1. SiO2 (amorphous, 1.4 free OH/nm²), one impact of a neutral 50 eV Ar atom, incident at 55° from the normal, on a line that passes 1.36 Å from O 3.6 Å below the top and 1.60 Å from O 4.2 Å below the top, slab at 0 K, depths below the host's highest atom, negative above it: r²SCAN molecular dynamics (remark: one trajectory, not a mean; a learned potential made the glass) nearest-neighbor distance dNN of the projectile at 26 fs 2.53 Å, nearest-neighbor distance dNN of the projectile at 30.2 fs 2.52 Å, nearest-neighbor distance dNN of the projectile at 55.5 fs 1.92 Å, nearest-neighbor distance dNN of the projectile at 74.7 fs 1.46 Å, nearest-neighbor distance dNN of the projectile at 85.9 fs 2.00 Å, nearest-neighbor distance dNN of the projectile at 301.3 fs 2.70 Å
2. the reaction N2O* → N2* + O* on Ru(0001) precovered with 1.3 dmbd per nm², 1.59 nm² cell, dmbd: 2,3-dimethylbutadiene: optB88-vdW//rev-vdW-DF2 (remark: the same calculation in rev-vdW-DF2 missed its lab check on clean surfaces' barriers) ETS − EIS, with the adsorbed reactant as initial state 0.05 eV, activation barrier for the back reaction starting from separately adsorbed products 3.02 eV, transition-state energy relative to the gas-phase reactant -1.23 eV